First-principles data

Crystal	Symmetry	Case	Theory	Remark	Result
Gd3BiO7	P-1	neutral gadolinium vacancy (VGd), site 2i at 0.26 0.48 0.39, Gd-rich	r²SCAN	-	formation energy before geometry optimization 15.15 eV; Δμ_tot 6 μ_B
GaAlAs (Ga fraction 0.364)	F-43m	random substitutional alloy	HSE06	-	calculated Eg (with SOC) 1.97 eV; calculated Eg^dir 2.23 eV; calculated Eg bowing factor 0.06 eV
LaNi2In	Pmma	(001)-oriented surface, In-terminated, with La beneath	r²SCAN	-	outward relaxation of surface In atoms relative to the slab center -0.10 Å
LaIrIn2	Cmcm	(001) surface, ending in In over LaIr	r²SCAN	-	workfunction 3.9 eV
kesterite-type Ag2ZnGeSe4	-	zinc vacancy (VZn)	r²SCAN with HSE06 band edges	further charges may be stable	(0/2-) level relative to the valence band maximum 0.31 eV; (0/2-) level's depth below the conduction band minimum 0.95 eV
Ag2NiScF7	Imm2	-	r²SCAN+U	-	ΔE_hull 13 meV atom⁻¹; volumetric mass density 4.94 g/cm^3
NiSc7Br12	R-3	(11-20)-oriented surface, Br-terminated, with Br, Br and Sc beneath	r²SCAN+rVV10	-	outward relaxation of surface Br atoms relative to the slab center -0.07 Å
Co4Pt5	I4/mmm	dilute Cu solute	r²SCAN	it replaces Co	dissolution energy at saturation 0.10 eV; solute-induced volume change 2.6 Å³ per solute atom